DFT results

[r2SCAN+SOC] TiGeTe4 (space group P21212) (remark: doubtful: it includes the strain energy of another functional's geometry): mixing enthalpy with respect to Pbcn GeTe₂ and Pbcn TiTe₂ = 20.63 meV per atom